First-principles data

Sn2CeMg in I-42m by PBEsol -> formation energy -0.5 eV per atom